With HSE06 on r2SCAN geometries, we obtain for the recoil ejection of OH from the surface of initially bare monoclinic HfO2(-111), then modified (added HBr: 0.8 per nm²) (kick along the outward normal to the group OH as a whole, which has 2 O-Hf bonds to the surface and whose O lies 1.11 Å below the highest atom, 1.31 nm² cell at 0 K) (remark: not checked against measurements) a frozen-fragment dissociation energy for loss of neutral OH of 6.30 eV.
Calculations on the recoil ejection of SiF from the surface of Si(110) with singly terminated top-layer atoms (0.8 per nm² carrying F instead of H, any others keeping H) (SiF group with 3 Si–Si bonds to the solid and its Si at 1.31 Å below the outermost atom, launched as a whole along the outward normal, 1.25 nm² surface cell, T = 0 K) with PBEsol on r2SCAN geometries (remark: the same calculation in r2SCAN missed its lab check on differences between elements' cohesive energies) yield a frozen-fragment dissociation energy for loss of neutral SiF of 6.57 eV.